With r2SCAN+rVV10, we obtain for Y2BiO (P4/nmm) a magnetization M of 0.00 μB per atom. With DFT-HSE06, we obtain for Ba7W4O19 (C2/m) a calculated E<sub>g</sub> of 4.26 eV.